Simulation summary

formula	system	functional	remark	result
gas-phase reaction Zr(N(CH3)2)4 → Zr(N(CH3)2)3 + N(CH3)2	-	ωB97M(2)//PBE0-D3(BJ)	not checked against measurements	molar enthalpy of reaction at 298 K 370.2 kJ/mol
gas-phase proton-transfer reaction AlH(CH3)2 + H2O2 → Al(CH3)2(OOH) + H2	-	CCSD(T)//ωB97X-D3(BJ)	-	enthalpy change from reactants to products at 298 K -149.0 kJ/mol
formation of IrCl(CO)2 and SiCl3OC(CH3)(CHC(CH3)(O)) from Ir(acac)(CO)2 and SiCl4 via gas-phase ligand exchange	acac: acetylacetonate	PBE0-D3(BJ)//ωB97X-D3(BJ)	not checked against measurements	enthalpy change from reactants to products at 298 K 103.8 kJ/mol
the gas-phase reaction MgMe2 + NH3 → MgMe(NH2) + CH4	-	PBE0-D3(BJ)	not checked against measurements	reaction enthalpy change, ΔH_rxn (298 K) -71.0 kJ/mol; reaction entropy at 298 K and 1 bar -4 J/(mol K)
gas-phase reaction SiO → O + Si	-	RPBE//PBE0-D3(BJ)	not checked against measurements	molar enthalpy of reaction at 298 K 778.1 kJ/mol
gas-phase addition Ta((CH3)3CN)(N(CH3)2)3 + HI → Ta((CH3)3CNH)(N(CH3)2)3I	-	PBE0-D3(BJ)//ωB97X-D3(BJ)	not checked against measurements	enthalpy change from reactants to products at 298 K -148.4 kJ/mol
gas-phase reaction Mo(CO)5 + Si(OH)(CH3)(OSiH3)2 → MoH(OSi(CH3)(OSiH3)2)(CO)5	second reactant: a molecular model of a silanol beside a methyl; surface modeled: a low-k organosilicate	ωB97M-V//ωB97X-D3(BJ)	not checked against measurements; the product's new H bridges the metal and a ligand's carbon	enthalpy change from reactants to products at 298 K 1.7 kJ/mol; reaction Gibbs energy ΔrG at 100 °C and 1 bar 75.6 kJ/mol; reaction Gibbs energy ΔrG at 200 °C and 1 bar 96.4 kJ/mol; reaction Gibbs energy ΔrG at 300 °C and 1 bar 117.1 kJ/mol; reaction Gibbs energy ΔrG at 400 °C and 1 bar 137.8 kJ/mol
gas-phase reaction Hf(NEtMe)4 + HF → HfF(NEtMe)3 + HNEtMe	-	ωB97M-V//PBE0-D3(BJ)	not checked against measurements	reaction enthalpy change, ΔH_rxn (298 K) -126.0 kJ/mol; ΔrG (298 K, 1 bar) -135 kJ/mol; ΔrG (500 K, 1 bar) -143 kJ/mol; ΔrG (700 K, 1 bar) -151 kJ/mol
metathesis reaction MoOF4 + AlI3 → MoOF3I + AlFI2 in the gas phase	-	PW6B95-D3(BJ)//ωB97X-D3(BJ)	not checked against measurements	enthalpy change from reactants to products at 298 K -13.7 kJ/mol
the gas-phase reaction GeMe3(OEt) → GeHMe3 + MeCHO	-	ωB97M-V//PBE0-D3(BJ)	not checked against measurements	reaction enthalpy change, ΔH_rxn (298 K) 104.2 kJ/mol; ΔrG (298 K, 1 bar) 56 kJ/mol; ΔrG (500 K, 1 bar) 21 kJ/mol; ΔrG (700 K, 1 bar) -14 kJ/mol
gas-phase reaction GeBr4 + HF → GeFBr3 + HBr	-	CCSD(T)//PBE0-D3(BJ)	-	reaction enthalpy change, ΔH_rxn (298 K) 18.6 kJ/mol
gas-phase reaction Al(CH3)ClF → Al(CH3)Cl + F	-	r²SCAN+rVV10//PBE0-D3(BJ)	not checked against measurements	molar enthalpy of reaction at 298 K 648.7 kJ/mol
gas-phase reaction Ru(EtCp)2 + H2 → Ru(EtCp)H + EtCpH	-	PBE0-D3(BJ)	not checked against measurements	reaction enthalpy change, ΔH_rxn (298 K) 354.1 kJ/mol; reaction entropy at 298 K and 1 bar 105 J/(mol K)
gas-phase reaction Ge(iPr)4 → GeH(iPr)3 + propene	-	ωB97M(2)//PBE0-D3(BJ)	not checked against measurements	reaction enthalpy change, ΔH_rxn (298 K) 97.5 kJ/mol
gas-phase oxidative addition Ru(PhEt) + HCl → RuH(PhEt)Cl	PhEt: ethylbenzene	PW6B95-D3(BJ)//ωB97X-D3(BJ) (ωB97X-V for some structures)	the same calculation in ωB97M-V missed its lab check on transition metals' reaction enthalpies	enthalpy change from reactants to products at 298 K -232.9 kJ/mol
the gas-phase reaction Al(N(CH3)2)2(acac) → Al(N(CH3)2)2(CH3) + CH3C(O)CHCO	acac: acetylacetonate	ωB97M(2)//PBE0-D3(BJ)	not checked against measurements	molar enthalpy of reaction at 298 K 327.4 kJ/mol